First-principles data

When Fe3Co4Pd (Pm, No. 6) is calculated with EAM (force field), the bulk modulus B is 190 GPa.
We ran AM05 on ZrNb2Mn (P4/mmm, No. 123) (remark: doubtful: it includes the strain energy of another functional's geometry) and found that its E_f is 0.04 eV/atom.